{"compound": "indium zinc oxide (amorphous, 1 In per 1 Zn)", "system": "H atom (of a hydroxyl; nearest O at 0.971 and 2.34 Å; its O has Zn at 2.08 Å (which has 4 O), Zn at 2.08 Å (4 O), Zn at 2.23 Å (4 O)) at interstitial H (charge +1; as a hydroxyl; nearest metals Zn at 2.5 Å, Zn at 2.6 Å, Zn at 2.6 Å, Zn at 2.7 Å and Zn at 2.7 Å)", "method": "r²SCAN", "remark": "such values missed their lab check, which had only other elements; a learned potential made the glass; the structure isn't a minimum in HSE06; includes a lasting rearrangement of the glass", "²H quadrupole coupling C_Q (eQV_zz/h) [MHz]": 0.286, "electric-field-gradient (EFG) asymmetry η": 0.03}
{"compound": "amorphous oxide with a metal composition of In:Ga:Zn = 2:1:2", "system": "H atom (neighbours Ga at 1.66 Å (which has 3 O), Zn at 1.72 Å (3 O); nearest O at 2.72 and 2.77 Å) at an O vacancy holding one H (charge +1; as H on metal; the missing O was bonded to 1 In, 1 Ga and 1 Zn; nearest metals Ga at 1.6 Å, Zn at 2.0 Å, In at 2.4 Å, Zn at 3.5 Å and Zn at 3.7 Å)", "method": "r²SCAN", "remark": "such values missed their lab check, which had only other elements; a learned potential made the glass", "²H quadrupole coupling C_Q (eQV_zz/h) [MHz]": 0.068, "electric-field-gradient (EFG) asymmetry η": 0.32}
{"compound": "InGaZnO₄ (amorphous, quench rate = 3 K/ps)", "system": "H atom (of a hydroxyl; nearest O at 0.978 and 1.84 Å; its O has Ga at 1.90 Å (which has 4 O), Ga at 2.03 Å (5 O)) at interstitial H (charge +1; as a hydroxyl; nearest metals Ga at 2.3 Å, Ga at 2.4 Å, In at 2.6 Å, Ga at 3.0 Å and Ga at 3.0 Å)", "method": "HSE06 on r2SCAN geometries", "remark": "such values missed their lab check, which had only other elements; a learned potential made the glass", "²H quadrupole coupling C_Q (eQV_zz/h) [MHz]": 0.249, "electric-field-gradient (EFG) asymmetry η": 0.04}
{"compound": "indium zinc oxide (amorphous, 5 In per 1 Zn)", "system": "H atom (neighbours Zn at 1.68 Å (which has 3 O), In at 1.99 Å (5 O); nearest O at 2.73 and 2.78 Å) at an O vacancy holding one H (charge +1; as H on metal; the missing O was bonded to 4 In and 1 Zn; nearest metals Zn at 1.9 Å, In at 2.4 Å, In at 2.6 Å, In at 2.8 Å and In at 2.8 Å)", "method": "r²SCAN", "remark": "such values missed their lab check, which had only other elements; a learned potential made the glass", "²H quadrupole coupling C_Q (eQV_zz/h) [MHz]": 0.046, "electric-field-gradient (EFG) asymmetry η": 0.58}
{"compound": "amorphous In-Zn oxide (In:Zn = 1:3)", "system": "H atom (neighbours Zn at 1.76 Å (which has 3 O), In at 1.85 Å (5 O); nearest O at 2.54 and 2.71 Å) at an O vacancy holding two H (charge +2; as one H on metal and a hydroxyl; the missing O was bonded to 3 In and 1 Zn; nearest metals Zn at 2.1 Å, In at 2.1 Å, In at 2.2 Å, In at 2.7 Å and Zn at 2.8 Å)", "method": "r²SCAN", "remark": "such values missed their lab check, which had only other elements; a learned potential made the glass", "²H quadrupole coupling C_Q (eQV_zz/h) [MHz]": 0.052, "electric-field-gradient (EFG) asymmetry η": 0.48}
{"compound": "amorphous oxide with a metal composition of In:Ga:Zn = 2:3:1", "system": "H atom (neighbours Ga at 1.78 Å (which has 4 O), In at 1.85 Å (5 O); nearest O at 2.54 and 2.60 Å) at an O vacancy holding two H (charge 0; as two H on metals; the missing O was bonded to 1 In and 2 Ga; nearest metals Ga at 1.8 Å, In at 2.1 Å, Ga at 2.5 Å, Zn at 3.3 Å and Ga at 3.4 Å)", "method": "r²SCAN", "remark": "such values missed their lab check, which had only other elements; a learned potential made the glass", "²H quadrupole coupling C_Q (eQV_zz/h) [MHz]": 0.062, "electric-field-gradient (EFG) asymmetry η": 0.25}
{"compound": "amorphous oxide with a metal composition of In:Ga:Zn = 3:1:1", "system": "H atom (of a hydroxyl; nearest O at 0.992 and 1.63 Å; its O has In at 2.12 Å (which has 7 O), In at 2.18 Å (6 O)) at interstitial H (charge +1; as a hydroxyl; nearest metals In at 2.4 Å, In at 2.8 Å, Zn at 2.8 Å, In at 2.8 Å and In at 2.9 Å)", "method": "HSE06 on r2SCAN geometries", "remark": "such values missed their lab check, which had only other elements; a learned potential made the glass", "²H quadrupole coupling C_Q (eQV_zz/h) [MHz]": 0.207, "electric-field-gradient (EFG) asymmetry η": 0.01}
{"compound": "amorphous oxide with a metal composition of In:Ga:Zn = 1:1:4", "system": "H atom (of a hydroxyl; nearest O at 0.973 and 2.60 Å; its O has Zn at 1.98 Å (which has 5 O), Zn at 1.99 Å (4 O)) at interstitial H (charge -1; as a hydroxyl; nearest metals Zn at 2.2 Å, Zn at 2.4 Å, Zn at 2.4 Å, Ga at 2.6 Å and In at 2.9 Å)", "method": "LAK on r2SCAN geometries", "remark": "such values missed their lab check, which had only other elements; a learned potential made the glass; it may ionize in a larger cell; metals trap two of the electrons, and in HSE06 such forms are almost never as stable as charge +1", "²H quadrupole coupling C_Q (eQV_zz/h) [MHz]": 0.276, "electric-field-gradient (EFG) asymmetry η": 0.04}
{"compound": "indium gallium oxide (amorphous, 1 In per 1 Ga)", "system": "H atom (neighbours In at 1.81 Å (which has 4 O), In at 1.97 Å (4 O); nearest O at 2.69 and 2.74 Å) at an O vacancy holding one H (charge -1; as H on metal; the missing O was bonded to 3 In; nearest metals In at 1.6 Å, In at 2.1 Å, Ga at 3.1 Å, In at 3.5 Å and In at 3.6 Å)", "method": "LAK on r2SCAN geometries", "remark": "such values missed their lab check, which had only other elements; a learned potential made the glass; it may ionize in a larger cell; metals trap two of the electrons, and in HSE06 such forms are almost never as stable as charge +1", "²H quadrupole coupling C_Q (eQV_zz/h) [MHz]": 0.067, "electric-field-gradient (EFG) asymmetry η": 0.16}
{"compound": "amorphous oxide with a metal composition of In:Ga:Zn = 1:2:1", "system": "H atom (neighbours Zn at 1.67 Å (which has 3 O), Ga at 1.86 Å (5 O); nearest O at 2.45 and 2.55 Å) at interstitial H (charge -1; as H on metal; nearest metals Zn at 1.7 Å, Ga at 1.9 Å, Ga at 2.5 Å, Ga at 2.8 Å and Zn at 3.1 Å)", "method": "LAK on r2SCAN geometries", "remark": "such values missed their lab check, which had only other elements; a learned potential made the glass; usually not the lowest form at this charge; includes a lasting rearrangement of the glass", "²H quadrupole coupling C_Q (eQV_zz/h) [MHz]": 0.053, "electric-field-gradient (EFG) asymmetry η": 0.31}
{"compound": "In₂O₃ with an amorphous structure", "system": "H atom (neighbours In at 1.83 Å (which has 4 O), In at 2.23 Å (5 O); nearest O at 2.67 and 2.70 Å) at interstitial H (charge -1; as H on metal; nearest metals In at 1.8 Å, In at 2.2 Å, In at 2.8 Å, In at 3.4 Å and In at 3.5 Å)", "method": "r²SCAN", "remark": "such values missed their lab check, which had only other elements; a learned potential made the glass; usually not the lowest form at this charge", "²H quadrupole coupling C_Q (eQV_zz/h) [MHz]": 0.037, "electric-field-gradient (EFG) asymmetry η": 0.40}
{"compound": "amorphous In-Ga-Zn oxide (In:Ga:Zn = 2:1:1)", "system": "H atom (of a hydroxyl; nearest O at 0.973 and 2.26 Å; its O has Ga at 1.95 Å (which has 5 O), Ga at 1.99 Å (6 O), Zn at 2.38 Å (5 O)) at an O vacancy holding two H (charge +2; as one H on metal and a hydroxyl; the missing O was bonded to 4 In; nearest metals In at 2.0 Å, In at 2.3 Å, In at 2.4 Å, In at 2.7 Å and In at 3.6 Å)", "method": "LAK on r2SCAN geometries", "remark": "such values missed their lab check, which had only other elements; a learned potential made the glass", "²H quadrupole coupling C_Q (eQV_zz/h) [MHz]": 0.271, "electric-field-gradient (EFG) asymmetry η": 0.05}